r2SCAN meta-GGA gives trigonal Hg8 Se1 Te7 (P3m1) a lowest ω_opt(Γ) (< 0 if imaginary) of 11.81 cm-1. HSE06 hybrid DFT predicts that CoSi (Immm) (+3.38% shear strain between [010] and [001]) has a lowest ω_opt(Γ) (< 0 if imaginary) of 189.3 cm-1. PET-OMat-S (machine-learned potential) predicts that tetragonal As2 Cu1 Hf1 Sr1 (I-4m2) has a lowest ω_opt(Γ) (< 0 if imaginary) of 72.04 cm-1. DFT (PBEsol) predicts that trigonal C2 Hf3 Si2 Ti1 (P3m1) has a lowest ω_opt(Γ) (< 0 if imaginary) of 71.32 cm-1, a phonon contribution to the basal-plane electrical resistivity at 300 K of 19.47 μΩ cm, a phonon-induced electrical resistivity in the c direction at 300 K of 24.87 μΩ cm, a dimensionless electron–phonon coupling λ_el-ph of 0.417 and an electronic MFP λ_e (T = 300 K) of 7.472 nm. DFT (PBEsol) gives monoclinic Ag6 Ga1 (C2/m) a lowest ω_opt(Γ) (< 0 if imaginary) of 61.11 cm-1. r2SCAN+D3(BJ) predicts that tetragonal Be1 Se1 (P4/nmm) (+1% uniaxial strain along [100], other dimensions held) has a lowest ω_opt(Γ) (< 0 if imaginary) of 137.0 cm-1. HSE06+D3 predicts that tetragonal Ag1 H4 Mo1 N1 O4 (I-4) has a lowest ω_opt(Γ) (< 0 if imaginary) of -103.5 cm-1. r2SCAN meta-GGA predicts that Mn3Si4 (I4/mmm) has a lowest ω_opt(Γ) (< 0 if imaginary) of 75.62 cm-1. PET-OMat-S (machine-learned potential) gives tetragonal Ge1 P1 Ru2 Sr1 (I4mm) a lowest ω_opt(Γ) (< 0 if imaginary) of 111.1 cm-1. DFT (PBEsol) gives tetragonal As1 Pt5 Si1 (P4/mmm) (on the lattice of Ni5SiAs) a lowest ω_opt(Γ) (< 0 if imaginary) of 107.5 cm-1. r2SCAN meta-GGA predicts that tetragonal O4 Pt1 Sn1 (I4_1md) has a lowest ω_opt(Γ) (< 0 if imaginary) of 49.63 cm-1. r2SCAN meta-GGA gives rhombohedral Pb3 S4 Se1 Sn2 (R3m) (+0.8% biaxial strain in the (0001) plane) a lowest ω_opt(Γ) (< 0 if imaginary) of -59.41 cm-1. r2SCAN meta-GGA gives alpha-cristobalite-like CO2 a lowest ω_opt(Γ) (< 0 if imaginary) of 164.9 cm-1, an average lattice thermal conductivity at 300 K of 50.06 W m-1 K-1, a phonon thermal conductivity perpendicular to the c-axis at 300 K of 49.22 W m-1 K-1, a c-axis lattice thermal conductivity at 300 K of 51.74 W m-1 K-1 and an orientation-averaged phonon thermal conductivity at 300 K for isotopically pure material of 50.18 W m-1 K-1. PET-MAD-S 1.6 (machine-learned potential) predicts that tetragonal P1 Ru2 Si1 (P4/mmm) has a lowest ω_opt(Γ) (< 0 if imaginary) of 123.6 cm-1. SevenNet-l3i5 (machine-learned potential) gives trigonal Ba1 Cu2 Te2 (P-3m1) a lowest ω_opt(Γ) (< 0 if imaginary) of 30.00 cm-1. SG4 predicts that cubic perovskite BaZrO3 (+4.5% shear strain between [110] and [001]) has a lowest ω_opt(Γ) (< 0 if imaginary) of 69.81 cm-1, a mean electronic dielectric constant ε_∞ of 4.949 and a long-wavelength index of refraction (isotropic average) of 2.225. Measurements on unstrained BaZrO3 (Pm-3m) find an electronic permittivity of 4. r2SCAN meta-GGA predicts that trigonal Cs2 Mg2 O7 Si2 (P-31m) has a lowest ω_opt(Γ) (< 0 if imaginary) of 43.83 cm-1, an average lattice thermal conductivity at 300 K of 3.031 W m-1 K-1, a phonon thermal conductivity perpendicular to the c-axis at 300 K of 2.185 W m-1 K-1, a c-axis lattice thermal conductivity at 300 K of 4.724 W m-1 K-1 and an orientation-averaged phonon thermal conductivity at 300 K for isotopically pure material of 3.051 W m-1 K-1. HISS gives Cs2PtCl2Br2 (Pmm2) (-3% biaxial strain in the (001) plane, other dimensions held) a lowest ω_opt(Γ) (< 0 if imaginary) of 52.38 cm-1. PET-MAD-S 1.6 (machine-learned potential) predicts that TaVMoRu (P4mm) (+1.5% biaxial strain in the (100) plane, other dimensions held) has a lowest ω_opt(Γ) (< 0 if imaginary) of 119.1 cm-1. DFT-LDA gives hexagonal B1 C1 Na1 (P6_3/mmc) (-1.5% biaxial strain in the (0001) plane) a lowest ω_opt(Γ) (< 0 if imaginary) of 163.5 cm-1. r2SCAN meta-GGA gives CeFeGe3 (I4mm) (+2% uniaxial strain along [001]) a lowest ω_opt(Γ) (< 0 if imaginary) of 95.85 cm-1. DFT (PBEsol) gives BaPdBiO6 (P312) a lowest ω_opt(Γ) (< 0 if imaginary) of 89.38 cm-1. DFT (PBEsol) gives monoclinic Au3 Pt1 (C2/m) (+2.4% biaxial strain in the (001) plane, other dimensions held) a lowest ω_opt(Γ) (< 0 if imaginary) of 52.89 cm-1. r2SCAN meta-GGA gives Mg2Cd3Te5 (R3m) a lowest ω_opt(Γ) (< 0 if imaginary) of 21.54 cm-1, a mean electronic dielectric constant ε_∞ of 6.348 and a long-wavelength index of refraction (isotropic average) of 2.520. PET-OMAD-S (machine-learned potential) gives tetragonal Pt1 W1 Zr6 (I4/mmm) (at 1.5 GPa) a lowest ω_opt(Γ) (< 0 if imaginary) of 95.37 cm-1. MACE-MPA-0 (machine-learned potential) predicts that rhombohedral Cu1 Mg1 Sr1 Zn1 (R3m) has a lowest ω_opt(Γ) (< 0 if imaginary) of 77.60 cm-1. r2SCAN meta-GGA gives trigonal Cd5 Hg3 S8 (P3m1) a lowest ω_opt(Γ) (< 0 if imaginary) of 15.79 cm-1. MACE-MPA-0 (machine-learned potential) gives tetragonal Ag1 Cu2 Ni1 (I-4m2) a lowest ω_opt(Γ) (< 0 if imaginary) of 121.5 cm-1. optPBE-vdW predicts that trigonal Al1 Ge1 Te3 (P-31m) (on the lattice of AlSiTe3) has a lowest ω_opt(Γ) (< 0 if imaginary) of 53.05 cm-1. MACE-MPA-0 (machine-learned potential) gives YCo2Ge2 (I4/mmm) a lowest ω_opt(Γ) (< 0 if imaginary) of 102.1 cm-1. rVV10 predicts that trigonal Hf1 S2 Se4 V2 (P3m1) has a lowest ω_opt(Γ) (< 0 if imaginary) of 22.33 cm-1. HSE06 hybrid DFT gives orthorhombic Pt2 Rh1 Zn1 (Cmmm) (-4.5% biaxial strain in the (001) plane) a lowest ω_opt(Γ) (< 0 if imaginary) of 82.17 cm-1.